Computed values

DFT-PBEsol run on C15 ZrZn2, -1% [001] uniaxial strain (remark: doubtful) finished: tension-positive uniaxial stress = -1.712 GPa
DFT-PBE run on CdCuO2 (space group R3m), +1% uniaxial strain along [0001] (remark: doubtful) finished: tension-positive uniaxial stress = 0.765 GPa
DFT-PBEsol run on NaCuSe (space group P4/nmm), +1.2% [110] uniaxial strain (remark: doubtful) finished: tension-positive uniaxial stress = 0.369 GPa
DFT-PBEsol run on Ca2Cu (space group Pnma), +3.6% [100] uniaxial strain (remark: doubtful) finished: tension-positive uniaxial stress = 0.844 GPa
DFT (LDA) run on CuAu-ordered GaAlN2, +1.5% [001] uniaxial strain (remark: doubtful) finished: tension-positive uniaxial stress = 2.579 GPa
DFT-PBEsol run on Cu4Cl3Br (space group P3m1), -1.2% [1-100] uniaxial strain (remark: doubtful) finished: tension-positive uniaxial stress = -0.434 GPa
DFT-PBE run on SrPbSn2O6 (space group Amm2), +3% axial strain along [010] at fixed cross-section finished: tension-positive uniaxial stress = 5.722 GPa
DFT-PBEsol run on corundum-type In2O3 (space group R-3c), +3% uniaxial strain along [0001], other dimensions held finished: tension-positive uniaxial stress = 6.147 GPa
DFT-PBEsol run on Th2Sn3Bi3 (space group R-3m), -3% [0001] uniaxial strain finished: tension-positive uniaxial stress = -3.030 GPa
DFT-PBE run on MgCd3O4 (space group P3m1), +0.5% [0001] uniaxial strain finished: tension-positive uniaxial stress = 0.409 GPa
DFT-PBEsol run on NiCuAl2 (space group Imm2), +1% [001] uniaxial strain (remark: doubtful) finished: tension-positive uniaxial stress = 1.191 GPa
vdW-DF-cx run on Ga2AlSb3 (space group Imm2), +3% [100] uniaxial strain finished: tension-positive uniaxial stress = 2.084 GPa
PBE+D3(BJ) run on TiSn2S3Se3 (space group P3m1), -0.8% uniaxial strain along [1-100] finished: tension-positive uniaxial stress = -0.785 GPa
DFT-PBE run on Ge3Si3N8 (space group C2), +2.4% uniaxial strain along [100] finished: tension-positive uniaxial stress = 7.970 GPa
DFT-PBEsol run on MnFePtNi9 (space group Amm2), +3% [100] uniaxial strain (remark: doubtful) finished: tension-positive uniaxial stress = 5.087 GPa
DFT-PBE run on CsK3Hg4Sb4 (space group P2/m), +4.5% [100] uniaxial strain finished: tension-positive uniaxial stress = 1.858 GPa